Calculated properties

formula	space group	system	method	remark	result	experimental value
AgCuPdSn	F-43m	-	PBEsol	-	density 10.35 g/cm³; average nearest-neighbour interatomic distance 2.744 angstrom; lattice parameter a 6.336 angstrom; mean bond length between the Pd site and its 8 nearest neighbours 2.744 angstrom	-
TiTaNbC3	P-3m1	P-3m1 order with 0% unlike pairs	PBE	-	density 9.081 g/cm³; average nearest-neighbour interatomic distance 2.211 angstrom; lattice parameter a 3.138 angstrom; lattice constant c 15.34 angstrom	-
V3C2F	P-4m2	-	PBE	-	density 5.216 g/cm³; average nearest-neighbour interatomic distance 2.104 angstrom; lattice parameter a 2.777 angstrom; lattice constant c 8.083 angstrom; average distance from the V site to its first coordination shell 2.128 angstrom	-
SmMn2AlAs	I4mm	-	PBEsol	-	density 7.101 g/cm³; average nearest-neighbour interatomic distance 2.542 angstrom; lattice parameter a 3.939 angstrom; lattice constant c 10.91 angstrom; mean bond length between the Sm site and its 16 nearest neighbours 3.226 angstrom	-
Cs4HfTiCl12	R-3m	-	PBEsol	-	density 3.631 g/cm³; average nearest-neighbour interatomic distance 2.663 angstrom; lattice parameter a 7.263 angstrom; lattice constant c 35.54 angstrom; mean bond length between the Ti site and its 6 nearest neighbours 2.340 angstrom	-
Co2RuAl	Fm-3m	-	PBEsol	-	density 8.496 g/cm³; average nearest-neighbour interatomic distance 2.499 angstrom; lattice parameter a 5.772 angstrom; mean bond length between the Ru site and its 8 nearest neighbours 2.499 angstrom	-
SiSn	P63/mmc	-	PBEsol	-	density 5.572 g/cm³; average nearest-neighbour interatomic distance 2.807 angstrom; lattice parameter a 3.790 angstrom; lattice constant c 7.034 angstrom; closest interatomic contact involving tin 2.807 angstrom	-
WZrS4	I-4	-	PBE	-	density 4.147 g/cm³; average nearest-neighbour interatomic distance 2.294 angstrom; lattice parameter a 5.566 angstrom; lattice constant c 10.43 angstrom; mean bond length between the Zr site and its 4 nearest neighbours 2.456 angstrom	-
Ag2PbSnTe4	I-4	-	PBEsol	-	density 6.140 g/cm³; average nearest-neighbour interatomic distance 2.802 angstrom; lattice parameter a 6.512 angstrom; lattice constant c 13.42 angstrom; mean bond length between the Ag site and its 4 nearest neighbours 2.763 angstrom	-
TiMoN	F222	-	PBEsol	-	density 7.468 g/cm³; average nearest-neighbour interatomic distance 2.059 angstrom	-
Pt3Al7	Im-3m	-	LDA	-	density 7.856 g/cm³; average nearest-neighbour interatomic distance 2.537 angstrom; lattice parameter a 8.682 angstrom; average distance from the Al site to its first coordination shell 2.636 angstrom	-
Sc2PbTiO6	P4/mmm	-	PBE	-	density 5.683 g/cm³; average nearest-neighbour interatomic distance 2.148 angstrom; lattice parameter a 3.953 angstrom; lattice constant c 8.245 angstrom; mean bond length between the Ti site and its 12 nearest neighbours 2.617 angstrom	-
NiCrSb	F-43m	-	PBEsol	-	density 7.935 g/cm³; average nearest-neighbour interatomic distance 2.509 angstrom; lattice parameter a 5.795 angstrom; mean bond length between the Cr site and its 4 nearest neighbours 2.509 angstrom	-
In2AsSb	P3m1	-	PBEsol	doubtful	density 5.637 g/cm³	-
Mg3GeO4	Cm	-	r2SCAN+rVV10	-	density 4.121 g/cm³; average nearest-neighbour interatomic distance 1.992 angstrom; lattice parameter a 4.255 angstrom; b lattice parameter 4.178 angstrom; lattice constant c 9.687 angstrom; lattice parameter β (conventional cell) 101.3 °	-
Al3GaN4	P63mc	-	PBE	-	density 3.932 g/cm³; average nearest-neighbour interatomic distance 1.910 angstrom; lattice parameter a 6.297 angstrom; lattice constant c 5.084 angstrom; mean bond length between the Al site and its 4 nearest neighbours 1.905 angstrom	-
Cu3ZnO4	Pm-3m	-	PBE	-	density 6.825 g/cm³; average nearest-neighbour interatomic distance 2.135 angstrom; lattice parameter a 4.270 angstrom; mean bond length between the Cu site and its 6 nearest neighbours 2.135 angstrom	-
Fe2IrPd2Ni3	Pmm2	-	PBE	-	density 11.16 g/cm³; average nearest-neighbour interatomic distance 2.538 angstrom; lattice parameter a 3.744 angstrom; b lattice parameter 3.818 angstrom; lattice constant c 7.208 angstrom; mean bond length between the Ir site and its 12 nearest neighbours 2.679 angstrom	-
HgBa2Ca2Mn3O8	P4/mmm	-	PBEsol	-	density 5.919 g/cm³; average nearest-neighbour interatomic distance 2.133 angstrom; lattice parameter a 3.821 angstrom; lattice constant c 16.30 angstrom; mean bond length between the Mn site and its 4 nearest neighbours 1.914 angstrom	-
TaSi5C6	P31m	-	PBE	-	density 4.908 g/cm³; average nearest-neighbour interatomic distance 1.901 angstrom; lattice parameter a 5.517 angstrom; lattice constant c 5.049 angstrom; mean bond length between the Ta site and its 4 nearest neighbours 2.114 angstrom	-
In	Im-3m	-	PBE	-	density 6.975 g/cm³; average nearest-neighbour interatomic distance 3.287 angstrom; lattice parameter a 3.795 angstrom; mean bond length between the In site and its 8 nearest neighbours 3.287 angstrom	In (distorted fcc, I4/mmm): density 7.3 g/cm³
TiIn2Bi2As	P-6m2	-	PBE+D3(BJ)	not the ground state	density 6.488 g/cm³; average nearest-neighbour interatomic distance 2.704 angstrom; lattice parameter a 4.537 angstrom; lattice constant c 11.06 angstrom; mean bond length between the Ti site and its 3 nearest neighbours 2.620 angstrom	-
YScO3	Imma	-	r2SCAN	-	density 4.798 g/cm³; average nearest-neighbour interatomic distance 2.114 angstrom; lattice parameter a 5.618 angstrom; b lattice parameter 8.121 angstrom; lattice constant c 5.517 angstrom; closest interatomic contact involving scandium 2.068 angstrom	YScO3 (perovskite, Pnma): density 4.931 g/cm³ (from unit-cell volume)
spinel MnIn2O4	-	-1.5% biaxial strain in the (001) plane	PBE	-	density 6.179 g/cm³; average nearest-neighbour interatomic distance 2.115 angstrom; smallest first-neighbour distance of indium 2.198 angstrom; first-shell In bond distance (max.) 2.226 angstrom; lattice strain Δd/d_0 of the (001) planes 1.716 %	-